Simulation summary

GaRu₄Ti₅ [P4/mmm], Al at the Ga position, 1 in every 4 substituted by DFT (r2SCAN) => ΔE_sub 0.15 eV